BEEF-vdW gives 2H-TaSe2 a density of electronic states g(E) within roughly 0.4 eV on either side of the Fermi level of 0.662 states/eV per atom.
r²SCAN predicts that Ge substituting for Nb (12-fold site) in Nb5Te4 (space group I4/m) (1 in 15) (remark: doubtful: the cells may differ in a second way, such as a distortion that only some of them made, so their differences needn't come from the stated change) has a density of electronic states g(E) within roughly 0.4 eV on either side of the Fermi level of 0.421 states/eV per atom.
HSE12 predicts that a neutral Nb vacancy in Zr3Nb2Ge3 (space group P63/mcm) (32-atom cell) has a density of electronic states g(E) within roughly 0.4 eV on either side of the Fermi level of 0.357 states/eV per atom.
HSE06 predicts that TaNb7 (space group I4/mmm) has a density of electronic states g(E) within roughly 0.4 eV on either side of the Fermi level of 1.203 states/eV per atom.
GAM gives NbIr3Al2 (space group P4/mmm) a density of electronic states g(E) within roughly 0.4 eV on either side of the Fermi level of 0.355 states/eV per atom.
GGA-PBEsol gives a neutral vacancy on the Pd sublattice (site 1 of 3) in Sr2Pd4GeAs3 (space group P-4m2) (30-atom supercell) (remark: doubtful: it relaxed to a cell whose proportions differ from the given one's by over 8%) a density of electronic states g(E) within roughly 0.4 eV on either side of the Fermi level of 0.526 states/eV per atom.
r²SCAN gives a neutral vacancy on the Te sublattice (site 2 of 3) in Pt3PdTe8 (space group C2/m) (36-atom supercell) a density of electronic states g(E) within roughly 0.4 eV on either side of the Fermi level of 0.411 states/eV per atom.
r2SCAN+D4 gives a neutral Bi antisite on the Ga site in In6GaBi (space group P4/mmm) (32-atom supercell) a density of electronic states g(E) within roughly 0.4 eV on either side of the Fermi level of 0.473 states/eV per atom.
r²SCAN predicts that a neutral vacancy on the S sublattice (site 2 of 7) in Mo3ReS7Te (space group Pm) (24-atom supercell) has a density of electronic states g(E) within roughly 0.4 eV on either side of the Fermi level of 0.344 states/eV per atom, a spin polarization around the Fermi energy of 8.76 %, a total spin moment per cell of 0.864 Bohr magnetons and a largest single-site spin moment (m_max) of 0.286 Bohr magnetons.
GGA-PBEsol gives a neutral Mg antisite on the Sn site in MgSc2Sn (space group P4/mmm) (32-atom supercell) a density of electronic states g(E) within roughly 0.4 eV on either side of the Fermi level of 0.960 states/eV per atom.
r²SCAN gives a neutral Pd antisite on the Zr site in MgZrPtPd (space group F-43m) (32-atom supercell) a density of electronic states g(E) within roughly 0.4 eV on either side of the Fermi level of 0.536 states/eV per atom.
r²SCAN predicts that a neutral vacancy on the Rh sublattice (14-fold site) in Ti3Rh4Au (space group R-3m) (32-atom supercell) has a density of electronic states g(E) within roughly 0.4 eV on either side of the Fermi level of 0.605 states/eV per atom.